First-principles data

Ni substituting for Co (NiCo) in B2 cobalt monoaluminide (Pm-3m, cubic) (1/16 substitution) was studied in HSE06 hybrid DFT, where its density of states N(E) averaged over approximately E_F ± 0.4 eV equals 0.277 states/eV per atom.
Within mBEEF, a neutral Cu-on-Ti antisite (8-fold site) in Ti3Co4Cu (R-3m) (32-atom cell) is found to have a density of states N(E) averaged over approximately E_F ± 0.4 eV of 0.570 states/eV per atom.
the YbAu2Si2 (100) surface (I4/mmm, tetragonal) (4.3 Å slab) was studied in MACE-MPA-0 (machine-learned potential), where its specific surface energy equals 0.82 J/m².
PbCdSn2TeSe3 (Pmmm, orthorhombic) was studied in DFT (PBEsol), where its E_form equals -0.42 eV/atom.
The (100) surface of GdCuGa3 (I4mm) (4.1 Å film) was studied in DFT (PBEsol), where its average nearest-neighbor distance ⟨d_NN⟩ equals 2.573 Å, its slab thickness between the outermost nuclei equals 2.264 Å and its shortest interatomic contact equals 2.461 Å.
Within HSE03, the ZrIrCu (100) surface (Cmcm, orthorhombic) (4.2 Å slab) is found to have a work function Φ of 4.61 eV.
the Mg2Eu (10-10) surface (P63/mmc, hexagonal) (10.8 Å slab) was studied in r2SCAN meta-GGA, where its density of states N(E) averaged over approximately E_F ± 0.2 eV equals 0.893 states/eV per atom, its spin polarization around the Fermi energy equals 27.67 % and its maximum site-projected spin moment equals 7.228 Bohr magnetons.
Within DFT (PBEsol), Y4RhAl (F-43m, cubic) is found to have an E_form of -0.51 eV/atom.